First-principles data

## lithium niobite (LiNbO2), at 4.5 GPa
PBE+SOC results
mean electron mass: 1.62 electron masses

## orthorhombic ordered Zr0.8Hf0.2O2 (space group Immm, #71)
DFT (r2SCAN) results
mean electron mass: 0.90 electron masses

## perovskite HgTiO3 (space group R-3c, #167)
DFT (PBE) results
mean electron mass: 0.43 electron masses

## erniggliite (Tl2As2SnS6), under uniaxial strain of +1.5% in the [0001] direction
DFT (PBE) results
mean electron mass: 0.55 electron masses

## Pb2LuNbO6 (space group Fm-3m)
DFT (PBE) results
mean electron mass: 0.27 electron masses

## monoclinic HfO2, under uniaxial strain of -2% in the [001] direction
DFT (PBEsol) results
mean electron mass: 1.26 electron masses

## cubic SrHfO3
DFT (PBEsol) results
mean electron mass: 0.47 electron masses

## TiO2(B) (space group C2/m, #12), biaxially strained by -1.5% in the (001) plane
DFT (PBEsol) results
mean electron mass: 1.78 electron masses
measured: unstrained TiO2 (anatase, I41/amd): electron mass 1 m_e (single crystal)

## trigonal ScGe2SbS5 (space group P3m1, #156)
DFT (LDA) results
mean electron mass: 0.74 electron masses

## orthorhombic CrO3 (space group Ama2, #40), under uniaxial strain of +3% in the [100] direction
DFT (LDA) results
remark: doubtful
mean electron mass: 4.38 electron masses

## Na5LiF6 (space group C2/m), -1% uniaxial strain along [100]
DFT (PBEsol) results
mean electron mass: 0.58 electron masses

## rhombohedral PbGeSeTe (space group R3m, #160)
DFT (PBEsol) results
mean electron mass: 0.14 electron masses

## Sc3Al2GaN6 (space group Pmm2), on the lattice of Sc3Al2InN6
vdW-DF2 results
mean electron mass: 0.42 electron masses

## Ga3AlAs4 (space group Amm2), at 1.5 GPa
GLLB-SC results
mean electron mass: 0.07 electron masses

## corundum-type In2O3 (space group R-3c, #167)
DFT (PBE) results
mean electron mass: 0.16 electron masses
measured: In2O3 (cubic, Ia-3): electron mass 0.3 m_e

## orthorhombic Cs2ZnBr4 (space group Pnma, #62), under uniaxial strain of +0.5% in the [010] direction
DFT (r2SCAN) results
mean electron mass: 0.38 electron masses

## Pb2ZrSnO6 (space group P4/mmm)
DFT (PBE) results
mean electron mass: 0.29 electron masses

## hexagonal Ca2H3AsO6 (space group P-62m, #189)
r2SCAN+D3(BJ)-ATM results
mean electron mass: 0.58 electron masses

## tetragonal TeI2 (space group P4_2/mnm, #136)
r2SCAN+D3(BJ) results
mean electron mass: 0.56 electron masses

## YGa5N6 (space group P3m1)
DFT (LDA) results
mean electron mass: 0.20 electron masses

## 2H-SiC (space group P6_3mc, #186), under uniaxial strain of -2.25% in the [11-20] direction
DFT (PBE) results
mean electron mass: 0.36 electron masses
measured: unstrained SiC (α, P63mc): electron mass 0.6 m_e (averaged effective mass)

## SiGeO4 (space group P21/c), +1.5% biaxial strain in the (001) plane
mBJ results
mean electron mass: 0.40 electron masses

## trigonal ZrPCl (space group P3m1, #156)
DFT (LDA) results
remark: doubtful
mean electron mass: 1.07 electron masses

## tetragonal LiBaGaP2 (space group I-4m2, #119), uniaxial [001] strain of +2%, laterally clamped
GLLB-SC results
mean electron mass: 0.38 electron masses